Computed values

tetragonal Y2SiMoO8 (I-4), (001) plane strained biaxially by +2.4% by r²SCAN -> lattice constant a 5.153 Å, cell length c 10.80 Å, ρ_calc 4.979 g/cc, average nearest-neighbor distance ⟨dNN⟩ 1.829 Å, min. Mo–1NN distance 1.784 Å, largest Mo–ligand distance in the first coordination shell 1.784 Å
rhombohedral InGa2B2N5 (R3m), at 1.5 gigapascals by r²SCAN -> lattice constant a 3.019 Å, cell length c 37.55 Å, ρ_calc 5.815 g/cc, average nearest-neighbor distance ⟨dNN⟩ 1.728 Å, first-shell ⟨d⟩ at the N site 1.822 Å
orthorhombic HfMoGe (Pnma), (010) plane strained biaxially by +0.5% by r²SCAN -> lattice constant a 7.014 Å, cell length b 3.510 Å, cell length c 8.357 Å, ρ_calc 11.20 g/cc, average nearest-neighbor distance ⟨dNN⟩ 2.626 Å, min. Mo–1NN distance 2.560 Å
monoclinic lanthanum hafnium oxide (C2/m) by HSE06 -> lattice constant a 7.084 Å, cell length b 10.11 Å, cell length c 5.642 Å, ρ_calc 6.249 g/cc, average nearest-neighbor distance ⟨dNN⟩ 2.045 Å, angle between the a and c axes of the conventional cell 100.9 deg [expt.: La2Hf2O7 (pyrochlore, Fd-3m): density = 7.84 g/cm³]
AlSbO4 (P2/c) by r²SCAN -> lattice constant a 4.463 Å, cell length b 5.453 Å, cell length c 4.928 Å, ρ_calc 5.892 g/cc, average nearest-neighbor distance ⟨dNN⟩ 1.910 Å, angle between the a and c axes of the conventional cell 90.21 deg
hexagonal titanium monoxide (P-6m2) by r²SCAN -> lattice constant a 2.804 Å, cell length c 2.818 Å, ρ_calc 5.528 g/cc, average nearest-neighbor distance ⟨dNN⟩ 2.146 Å, average distance from O to its 6 nearest neighbors 2.146 Å [expt.: TiO (phase not stated): density = 4.88 g/cm³]
trigonal TiNb2MoN4 (P3m1) by GGA-PBEsol -> lattice constant a 2.882 Å, cell length c 11.29 Å, ρ_calc 7.880 g/cc, average nearest-neighbor distance ⟨dNN⟩ 2.169 Å
Ge5Si2C (Cmm2) by r²SCAN -> lattice constant a 7.495 Å, cell length b 7.561 Å, cell length c 5.321 Å, ρ_calc 4.750 g/cc, average nearest-neighbor distance ⟨dNN⟩ 2.177 Å, min. C–1NN distance 2.008 Å
In4GaP2Sb3 (R3m) by r²SCAN -> lattice constant a 4.391 Å, cell length c 53.93 Å, ρ_calc 5.290 g/cc, average nearest-neighbor distance ⟨dNN⟩ 2.624 Å, min. Sb–1NN distance 2.681 Å, largest Sb–ligand distance in the first coordination shell 2.834 Å
In5AlSb6 (R3) by r²SCAN -> lattice constant a 7.923 Å, cell length c 22.61 Å, ρ_calc 5.397 g/cc, average nearest-neighbor distance ⟨dNN⟩ 2.767 Å
triclinic NS2O (P-1), at 2 gigapascals by r2SCAN+D3(BJ) -> lattice constant a 3.863 Å, cell length b 7.540 Å, cell length c 9.979 Å, ρ_calc 2.394 g/cc, average nearest-neighbor distance ⟨dNN⟩ 1.534 Å, min. O–1NN distance 1.467 Å